Computed values

Compound	Space group	System	Theory	Remark	Electron affinity [eV]
BaSr2RhO5	Immm	(100) surface, 3.8 Å slab	HSEsol	doubtful: this k-mesh is coarse for a metal	2.13
Sr2ScO3F	P4/nmm	(100) surface, 4.0 Å slab	hybrid DFT (HSE06)	-	1.14
rubidium ozonide (RbO3)	P21/c	(001) surface, 3.7 Å slab	hybrid DFT (HSE06)	-	4.01
SrAs2O6	P63/mcm	(10-11) surface, 7.9 Å film	HSE03	-	3.28
In2GeTe	I-42d	(110) surface, 6.8 Å slab	DFT-PBEsol	-	4.34
ScGaN2	Cm	(010) surface, 6.7 Å slab	DFT (r2SCAN)	-	2.30
MgLa2O4	Cmce	(110) surface, 12.5 Å slab	DFT-PBEsol	-	1.47
Cs3K2AuAs2	-	(11-20) film, about 9 Å thick, orientation given in the ordered crystal's axes, with copper in place of the outermost gold	DFT-PBEsol	-	2.11